Calculated properties

At the PBE+U level, a Ba<sub>Rb</sub> center in FeNaRb<sub>2</sub>F<sub>6</sub> (Fm-3m) (1-in-8 replacement) shows a calculated largest gap near E<sub>F</sub> of 2.975 eV and a calculated E<sub>gap</sub> (HOMO-LUMO) of 0.000 eV. In experiments on La2SiO5 (P21/c), the optical gap is 4.94 eV (undoped, indirect Tauc plot, diffuse reflectance). According to GGA-PBE, La2SiO5 (P21/c) has a calculated largest gap near E<sub>F</sub> of 4.714 eV and a calculated E<sub>gap</sub> (HOMO-LUMO) of 4.714 eV.